First-principles data

RPBE//r2SCAN+rVV10 predicts that the ligand transfer O* + Htfac → O-H* + tfac* (tfac = trifluoroacetylacetonate), which hands tfac to a top Si atom (originally bonded to 4 O) on amorphous SiO2 with 1.4 free OH per nm² (1.45 nm² cell) (remark: not checked against measurements; one patch of a glass that a learned potential made; the site is in a strained three-membered ring; the surface is metastable, as it has a lower form) has an activation barrier relative to the adsorbed state of 1.00 eV, a saddle-point energy relative to the separated reactants of 1.18 eV and a maximum energy climb along the reaction path, from any state to a later one of 1.18 eV.

HSE06-D3(BJ)//r2SCAN+rVV10 with a ωB97M-V cluster correction predicts that the etch step (*Si)(*SiH)2SiF + H2O(g) → (*Si)(*SiH)SiF(OH) + *SiH2 (H2O breaking the Si-Si chain bond) on Si(110), with one H on each top Si atom (1.25 nm² cell) (remark: r2SCAN+rVV10 missed its lab check on barriers) has an activation barrier relative to the adsorbed reactants of 2.01 eV, a saddle-point energy relative to the separated-reactant asymptote of 1.80 eV and a reverse activation barrier of 1.88 eV.